compound  symmetry  system  theory  remark  result  lab value
Cr2Pd2C  R-3m  -  MACE-MPA-0 (machine-learned potential)  -  atomic volume 12 Å3/atom  -
Al2GaScN4  Cmmm  -  DD-RSH-CAM  -  calculated widest DOS gap near the Fermi level E_F 3.935 eV; calculated occupied-unoccupied gap 3.935 eV  -
NiAgCu5  I4mm  neutral Cu-on-Ag antisite, 35-atom cell  r2SCAN  -  average outward movement of the atoms coordinating the defect site -0.056 Å; largest displacement of a host atom 0.080 Å  -
RuHf2Si2  C2/m  -  PET-OMAD-S (machine-learned potential)  -  atomic volume 16 Å3/atom  -
RhRuSrP2  I-4m2  -  PBEsol  -  density of states within about 0.4 eV of the Fermi energy 0.356 states/eV per atom  -
monoclinic V6C5  C2/m  (110)-oriented surface, 4.2-Å-thick slab  r2SCAN  -  vacuum work function 3.3 eV  -
monoclinic ordered Rb1.5K0.5AuSb  Pm  neutral Rb-on-K antisite, 32-atom host supercell  DD-r2SCANH  -  calculated widest DOS gap near the Fermi level E_F 2.018 eV; calculated occupied-unoccupied gap 2.018 eV  -
Na3MoCl6 (sodium hexachloromolybdate(III))  P-31c  neutral vacancy on the Na sublattice (V_Na) (site 2 of 2), 40-atom simulation cell  r2SCAN  -  average outward movement of the atoms coordinating the defect site 0.004 Å; largest displacement of a host atom 0.156 Å  -
Ni7Ge2Si  I4/mmm  (100)-oriented surface, 3.6-Å-thick slab  HSE06  -  density of states within about 0.2 eV of the Fermi energy 0.519 states/eV per atom  -
Ni5Rh2Ir  I4/mmm  Ru on the Ir site (Ru_Ir), 1 out of 4  r2SCAN  -  density of states within about 0.4 eV of the Fermi energy 1.212 states/eV per atom; spin polarization near the Fermi level -38.30 %; net magnetic moment of the simulation cell (spin only) 23.84 μ_B; largest atomic spin magnetic moment 0.946 μ_B  -
PdNiF6  R-3  -  r2SCAN  -  atomic volume 12 Å3/atom  -
PdIr2Si2  P4/mbm  (100)-oriented surface, 17.5-Å-thick slab  PBEsol  -  density of states within about 0.2 eV of the Fermi energy 0.421 states/eV per atom  -
PtNbSi  Pnma  (110)-oriented surface, 9.8-Å-thick slab  HSE06  doubtful: it includes the strain energy of another functional's geometry  surface energy σ 2.5 J m-2  -
alpha-tungsten(VI) oxide  P4/nmm  -  r2SCAN  -  calculated electronic band gap 0.9 eV  WO3 (P21/c): band gap = 2.8 eV (n-type)
FeCoNi5Pt  Immm  -  PBEsol  -  magnetic moment per atom 1.0 μB/atom  -
Sr2Sc2O5  C2/m  neutral O interstitial, 36-atom cell  HSE06  -  calculated widest DOS gap near the Fermi level E_F 5.523 eV; calculated occupied-unoccupied gap 5.523 eV  -
AgSbTe2 (silver antimony telluride)  I41/amd  Pb on the Sb site (Pb_Sb), 1 out of 8  r2SCAN+rVV10  doubtful  substitution energy E_sub -0.7 eV  -
GaMgAs  C2  -  r2SCAN+rVV10  -  formation energy -0.4 eV per atom  -
Ni2ZrSi6  Immm  -  PBEsol  -  density of states within about 0.4 eV of the Fermi energy 0.407 states/eV per atom  -
Zn2CdSTe2  C222  -  HSE06  -  atomic volume 25 Å3/atom  -
CdZn3SSe2Te  Pm  -  PBEsol  -  electron band mass 0.09 m₀  -
Hf4Se  -  (100) film, about 8 Å thick, with Sn for the outermost Hf  r2SCAN  -  vacuum work function 4.5 eV  -
ZnPd8Mg2  Cmmm  In on the Mg site (In_Mg), 1 out of 6  OFR2  -  density of states within about 0.4 eV of the Fermi energy 0.736 states/eV per atom  -
Ag3Cu  P63/mmc  -  PBEsol  -  atomic volume 15 Å3/atom  -